Simulation summary

Formula; Symmetry; System; Functional; Remark; l = 1 component of the spin population in the atom's PAW sphere [electrons]
ordered Hf0.5Zr0.5O2; Pc; vacancy–La defect pair (V(O)–La(Hf)), polar orthorhombic phase, Hf and Zr in alternate (001) planes, charge -2, spin 1/2, on the O site with 2 Hf and 1 Zr at a mean 2.11 Å, about C1 symmetry, nucleus: O with 2 Hf at 2.12 to 2.23 Å and 2 Zr at 2.17 to 2.19 Å, 2.19 Å from the atom with the most spin; HSE; -; 0.016
wurtzite AlN; P63mc; B on Al's site next to interstitial N, charge +2, spin 1/2, about Cs symmetry, nucleus: N with 2 N at 1.40 to 1.41 Å and 1 B at 1.45 Å, part of the defect and with the most spin; HSE; -; 0.425
monoclinic HfO2; -; In–C defect pair (In(Hf)–C(O)), charge 0, spin 1/2, on the O site with 3 Hf at a mean 2.08 Å, about C1 symmetry, nucleus: O with 2 Hf at 1.98 to 2.05 Å and 1 In at 2.16 Å, 2.78 Å from the atom with the most spin; HSE; -; 0.011
α-quartz GeO2; P3121; vacancy–F defect pair (V(Ge)–F(O)), charge 0, spin 1/2, about C1 symmetry, nucleus: O with 2 Ge at 1.74 to 1.75 Å, 2.88 Å from the atom with the most spin; HSE; -; 0.011
wurtzite GaN; P63mc; Ca on Ga's site next to Sn on Ga's site, charge +1, spin 1/2, about C1 symmetry, nucleus: N with 3 Ga at 1.95 to 1.99 Å and 1 Ca at 2.24 Å, with the most spin; HSE; -; 0.505
baddeleyite (ZrO2); -; N–Ga defect pair (N(O)–Ga(Zr)), charge -1, spin 1/2, on the O site with 3 Zr at a mean 2.09 Å, about C1 symmetry, nucleus: O with 1 Ga at 1.93 Å and 2 Zr at 2.01 to 2.13 Å, 2.82 Å from the atom with the most spin; HSE; this charge is never the stable one; 0.008
α-Al2O3; R-3c; C on Al's site next to Zn on Al's site, charge +2, spin 1, about C1 symmetry, nucleus: O with 3 Al at 1.79 to 1.88 Å, 2.51 Å from the atom with the most spin; HSE; -; 0.061
alpha-quartz SiO2; P3221; S–Ge defect pair (S(O)–Ge(Si)), charge +1, spin 1/2, about C1 symmetry, nucleus: O with 1 Si at 1.63 Å and 1 Ge at 1.72 Å, 3.0 Å from the atom with the most spin; HSE; -; 0.020